{"formula": "orthorhombic SrNb₂O₆", "sg": "No. 55", "xc": "r²SCAN", "remark": "doubtful: two programs disagree under PBEsol", "electron effective mass m* [m_0]": 0.76}
{"formula": "AlGa3TeSe2S", "sg": "Pm", "xc": "r2SCAN+D3(BJ)", "electron effective mass m* [m_0]": 0.29}
{"formula": "trigonal KPtO₆I", "sg": "No. 149", "xc": "GGA-PBEsol", "electron effective mass m* [m_0]": 1.23}
{"formula": "CaMgTl2Br3Cl3", "sg": "P1", "xc": "GGA-PBEsol", "electron effective mass m* [m_0]": 0.47}
{"formula": "rhombohedral Mg₂TiGeO₆", "sg": "No. 146", "xc": "GGA-PBEsol", "electron effective mass m* [m_0]": 1.36}
{"formula": "half-Heusler TiCoSb", "case": "biaxially strained by +1.5% in the (001) plane", "xc": "GGA-PBEsol", "remark": "doubtful", "electron effective mass m* [m_0]": 2.20}
{"formula": "triclinic GaPOTeSe₂", "sg": "No. 1", "xc": "r²SCAN", "electron effective mass m* [m_0]": 0.82}
{"formula": "MgPb4TeS3Se", "sg": "Cm", "xc": "GGA-PBEsol", "electron effective mass m* [m_0]": 0.21}
{"formula": "cubic Ba₃MgO₄", "sg": "No. 221", "xc": "DFT-LDA", "electron effective mass m* [m_0]": 0.25}
{"formula": "Li2SrPbP2", "sg": "P-3m1", "xc": "r²SCAN", "remark": "doubtful: two programs disagree under PBEsol", "electron effective mass m* [m_0]": 0.21}
{"formula": "trigonal ordered K₀.₂₅Rb₀.₇₅TlS", "sg": "No. 156", "xc": "r²SCAN", "electron effective mass m* [m_0]": 0.32}
{"formula": "rhombohedral ordered Mg₀.₅Hg₀.₅O", "sg": "No. 166", "xc": "r²SCAN", "electron effective mass m* [m_0]": 0.45}
{"formula": "Mg3Pb2HgS6", "sg": "P3m1", "xc": "r²SCAN", "remark": "doubtful", "electron effective mass m* [m_0]": 0.30}
{"formula": "tetragonal Al₃PAs₂", "sg": "No. 119", "xc": "DFT-LDA", "remark": "doubtful", "electron effective mass m* [m_0]": 0.32}
{"formula": "orthorhombic PbCd₃SeTe₃", "sg": "No. 25", "xc": "HSE", "electron effective mass m* [m_0]": 0.27}
{"formula": "orthorhombic Cd₂AlPO₂", "sg": "No. 36", "xc": "TASK", "electron effective mass m* [m_0]": 0.23}
{"formula": "cubic BaGa₂O₄", "sg": "No. 227", "xc": "LMBJ", "electron effective mass m* [m_0]": 0.41}
{"formula": "monoclinic YNbO₄", "sg": "No. 14", "xc": "r²SCAN", "remark": "doubtful", "electron effective mass m* [m_0]": 0.71}
{"formula": "trigonal SrPb₂Te₃", "sg": "No. 164", "xc": "rSCAN", "electron effective mass m* [m_0]": 0.20}
{"formula": "trigonal MgCd₅S₂Te₄", "sg": "No. 156", "xc": "HISS", "electron effective mass m* [m_0]": 0.16}
{"formula": "MgIn2GeO6", "sg": "R3", "xc": "r2SCAN+D3(BJ)-ATM", "electron effective mass m* [m_0]": 0.26}
{"formula": "tetragonal Li₄ZrS₄", "sg": "No. 121", "xc": "HSE12s", "electron effective mass m* [m_0]": 0.71}
{"formula": "Al8Sb5As3", "sg": "R3", "xc": "r²SCAN", "remark": "doubtful: the gap is so narrow that the bands may be inverted", "electron effective mass m* [m_0]": 0.06}
{"formula": "triclinic ordered CoIrSb₂Te₀.₅Se₁.₅", "sg": "No. 1", "xc": "SOGGA", "electron effective mass m* [m_0]": 0.41}
{"formula": "rhombohedral ScLiTe₂", "sg": "No. 160", "xc": "r²SCAN", "electron effective mass m* [m_0]": 0.78}
{"formula": "rhombohedral Sr₂SCl₂", "sg": "No. 166", "xc": "r2SCAN+D3(BJ)", "electron effective mass m* [m_0]": 0.71}
{"formula": "NaBaBi", "sg": "F-43m", "xc": "MS2", "electron effective mass m* [m_0]": 0.17}
{"formula": "orthorhombic LaSbO₄", "sg": "No. 65", "xc": "vdW-DF-cx", "electron effective mass m* [m_0]": 0.34}
{"formula": "orthorhombic ordered Mg₀.₂₅Zn₀.₇₅S₀.₂₅Te₀.₂₅Se₀.₅", "sg": "No. 25", "xc": "r²SCAN", "electron effective mass m* [m_0]": 0.16}
{"formula": "triclinic ordered Na₀.₇₅Li₀.₂₅HSe", "sg": "No. 1", "xc": "GGA-PBEsol", "electron effective mass m* [m_0]": 0.36}
{"formula": "SeAs2O6F2", "sg": "P-3", "xc": "r2SCAN+D3(BJ)", "electron effective mass m* [m_0]": 0.74}
{"formula": "tetragonal Cu₂ZnHfSe₄", "sg": "No. 82", "xc": "GGA-PBEsol", "electron effective mass m* [m_0]": 0.52}